Simulation summary

Sc₂LuAlO₆ (No. 146), lattice parameters set to Ga₂LuAlO₆ values / PBE / direction-averaged hole mass mh (harmonic mean): 1.956 m_e
Y₂O₃ (No. 11), (010) in-plane biaxial strain of +1.5%, no out-of-plane cell relaxation / GLLB-SC / direction-averaged hole mass mh (harmonic mean): 1.442 m_e
Li₆F₅Br (No. 10), pressure: 4 GPa / PBE (remark: doubtful) / direction-averaged hole mass mh (harmonic mean): 0.557 m_e
Mg₂SnGeO₆ (No. 146) / PBE (remark: doubtful) / direction-averaged hole mass mh (harmonic mean): 1.958 m_e